Calculated properties

When Ca3P2 (calcium phosphide) (P-3m1, #164) is calculated with r²SCAN+rVV10 shifted to the HSE06 gap, the ordinary refractive index at 589 nm is 2.99 and the n (E ∥ c, λ = 589 nm) is 3.05. When Li2MnInS4 (P2/m) is calculated with DFT (r2SCAN), the ρλ product along the least favorable axis is 78.0 ×10⁻¹⁶ Ω m² and the transport spin polarization Pt is 100 %. We ran DFT (r2SCAN) on Sc3Ru3Ge2Si (P-62m) and found that its shortest Ru–Si bond length is 2.41 Å, its shortest Ru–Ge bond length is 2.67 Å and its shortest Sc–Ge bond length is 2.72 Å. We ran DFT (r2SCAN) on Cu2 Ta1 Zn1 (P4/mmm, #123) and found that its modulus of the copper nuclear quadrupole coupling e²Qq/h is 3.00 MHz, its highest nuclear quadrupole resonance frequency of copper is 1.50 MHz, its principal component of the electric field gradient at the zinc site is -0.63 ×10²¹ V/m², its electric field gradient asymmetry η at the zinc nucleus is 0.00, its modulus of the zinc nuclear quadrupole coupling e²Qq/h is 1.85 MHz and its highest nuclear quadrupole resonance frequency of zinc is 0.554 MHz. When Cu6 Mn1 Pd1 (P-6m2, #187) is calculated with DFT (r2SCAN), the bulk modulus is 153 GPa. We ran DFT (r2SCAN) on Ga1 Mg1 Pt2 (I4/mmm, #139) and found that its Pt 5d contribution to N(EF) in states per eV per Pt atom is 0.14, its Ga 4s contribution to N(EF) in states per eV per Ga atom is 0.056 and its Ga 4p contribution to N(EF) in states per eV per Ga atom is 0.28. When Mn1 O4 Ru1 (I4_1md, #109) is calculated with r²SCAN+U, the modulus of the ruthenium nuclear quadrupole coupling e²Qq/h is 151 MHz and the highest nuclear quadrupole resonance frequency of ruthenium is 45.3 MHz. When Nb14 Rh1 Ta1 (P4/mmm, #123) is calculated with DFT (r2SCAN), the shortest Nb–Rh bond length is 2.82 Å, the first-neighbor distance r(Nb–Nb) is 2.83 Å and the shortest Ta–Nb bond length is 2.85 Å.